Mn₂ScO₅ (Cmcm); DFT (r2SCAN); total magnetic moment per atom: 0.00 μB per atom
La₂CdIn₅ (I4/mmm); r2SCAN+rVV10; total magnetic moment per atom: 0.00 μB per atom
TiVGaN (P6₃mc); DFT (r2SCAN); total magnetic moment per atom: 0.00 μB per atom
Ti8ON3 (Cmmm); DFT (r2SCAN); total magnetic moment per atom: 0.00 μB per atom
MgSiAsP (I2₁2₁2₁); r2SCAN+rVV10; total magnetic moment per atom: 0.00 μB per atom
RaSr3Zr4O12 (I4mm); r2SCANh; total magnetic moment per atom: 0.00 μB per atom
CuMg3O4 (Pm-3m); hybrid DFT (HSE06); total magnetic moment per atom: 0.00 μB per atom
Sc₃Ni₂ (P4/mbm); r2SCAN+rVV10; total magnetic moment per atom: 0.00 μB per atom
V₂NH (R3̄m); DFT (PBEsol); total magnetic moment per atom: 0.00 μB per atom
elpasolite K2NaScF6 (Fm-3m); DFT (r2SCAN); total magnetic moment per atom: 0.00 μB per atom
brookite TiO₂ (Pbca); r2SCANh; total magnetic moment per atom: 0.00 μB per atom
Cr₃Te₂S₂ (C2/m); DFT (r2SCAN); total magnetic moment per atom: 1.43 μB per atom